First-principles data

According to r2SCAN+rVV10, Rb3AgSe2 (R-3c) has a ratio of bulk to shear moduli (K/G) of 2.99, a vl of 2.65 km s⁻¹, a shear sound velocity of 1.27 km s⁻¹, a mean sound velocity vm of 1.43 km s⁻¹, a Debye temperature TD of 126 K and a lower limit of lattice thermal conductivity of 0.25 W/m·K.
At the DFT (r2SCAN) level, MgAuZn2 (I-4m2) shows an unscreened Drude ħω_p of 7.65 eV, a smallest eigenvalue of the unscreened plasma frequency tensor of 6.88 eV, a lowest bulk plasmon energy of 10.83 eV, a localised surface plasmon Q factor (−ε1/ε2) for 633 nm light of 1.2, a solar absorptance at zero transmittance of 18 % and a daylight transmission at 10 nm thickness of 16 %.
At the DFT (r2SCAN) level, Sr2Zn3Al4Ge (P-4m2) shows a real part of the relative permittivity at 633 nm of -1.2 and a dielectric loss factor ε″ at 633 nm wavelength of 26.
At the DFT (r2SCAN) level, Ba5Sn3 (I4/mcm) shows a resistivity × MFP, worst axis of 394 ×10⁻¹⁶ Ω m².
According to r2SCAN+rVV10, La6PtP2Se3 (C2/m) has an electric field gradient Vzz at P of 0.57 ×10²¹ V/m² and a P-site field-gradient asymmetry parameter of 0.24.
At the DFT (r2SCAN) level, RhPd2Pt6 (C2/m) shows a closest Pt–Pt contact distance of 2.68 Å, a nearest-neighbour Rh–Pt distance of 2.68 Å and a nearest-neighbour Pd–Pt distance of 2.71 Å.
At the r2SCAN shifted to the HSE06 gap level, LiCmSe2 (I4_1/amd) shows a calculated absorption onset relative to the band gap of 0.35 eV, a threshold energy for direct absorption of 10 per micrometer of 3.05 eV, an α_dir(589 nm) of 0.00 per μm and an ideal solar cell efficiency for a 0.5 μm thick absorber with direct absorption only of 6.5 %.
At the hybrid DFT (HSE06) level, Ca3OSe2 (C2/c) shows a calculated direct band gap of 3.83 eV, a calculated SOC-corrected band gap of 3.73 eV and a calculated spin-orbit-corrected direct band-gap energy of 3.73 eV.
At the DFT (r2SCAN) level, L12 PuPb3 shows a mass density of 12.5 g/cc. Measurements on PuPb3 (Pm-3m) find a density of 12.86 g/cm³ (probably ordered AuCu3 type, X-ray).
According to DFT (r2SCAN), Ni4Zn3Al (P4/mmm) has an elastic shear modulus of 63.7 GPa, a Young modulus of 170 GPa, a lateral contraction ratio ν of 0.33, a mass density of 8.18 g/cc, a bulk modulus of 171 GPa and a Ranganathan–Ostoja-Starzewski anisotropy index of 4.7.
At the DFT (r2SCAN) level, Ba2CaCrO6 (Fm-3m) shows an electron DOS mass mde of 2.5 m₀, a conduction band effective density of states Nc at room temperature of 9.9e+19 cm^-3, a CB1–CB2 separation of 0.59 eV, an effective hole mass of 2.5 m₀, a valence-band density-of-states effective mass of 8.0 m₀ and an effective density of states in the valence band at room temperature of 5.7e+20 cm^-3.
According to r2SCAN+rVV10, C10H8N6O7 (P-1) has a volume of 10 Å^3/atom.
At the r2SCAN shifted to the HSE06 gap level, Li4WO5 (P-1) shows a threshold energy for direct absorption of 1 per micrometer of 5.16 eV, a calculated absorption onset relative to the band gap of 0.08 eV, a threshold energy for direct absorption of 10 per micrometer of 5.38 eV, an α_dir(589 nm) of 0.00 per μm and an ideal solar cell efficiency for a 0.5 μm thick absorber with direct absorption only of 0.0 %.
At the DFT (r2SCAN) level, W3P (I-42m) shows a reflectance at 450 nm of 58 %, a reflectance at 550 nm of 57 %, a reflectance at 633 nm of 62 % and a reflectance at 650 nm of 63 %.
According to DFT (r2SCAN), LaZn9Ga3 (C2/m) has a volume-specific absorption cross-section σ_abs/V of a small sphere in H₂O (400–700 nm) of 8.1 μm²/μm³ and a volume-specific absorption cross-section σ_abs/V of a small sphere in H₂O (700–1350 nm) of 2.4 μm²/μm³.
At the DFT (r2SCAN) level, Ca2Ni4Ge3As (P4mm) shows a bulk modulus of 98 GPa.